Computed values

the reaction CH3CO* → CH3* + CO* on Ru(10-11) by optB88-vdW//rev-vdW-DF2 (remark: the same calculation in rev-vdW-DF2 missed its lab check) → activation barrier from the adsorbed reactant 1.09 eV
cyclo[CCH(O)CHCHCHCH]* → cyclo[CCH(O)CCHCHCH]* + H* on Mo(111) by rev-vdW-DF2 (remark: this method missed its lab check) → activation barrier from the adsorbed reactant 0.83 eV